* intermetallic Ni2Al3 (space group P-3m1), D5₁₃ structure, (0001)[-12-10] shear, all other stress components relaxed: r2SCAN (remark: the indices depend on the axes' setting, which may be turned 180° about c from the usual one) bond length d of the most stretched Al–Al pair at a shear strain of 17.5% 3.067 Å, bond length d of the most stretched Al–Al pair at a shear strain of 19.2% 3.171 Å, bond length d of the most stretched Al–Al pair at a shear strain of 20.1% 3.237 Å, bond length d of the most stretched Al–Al pair at a shear strain of 21% 3.343 Å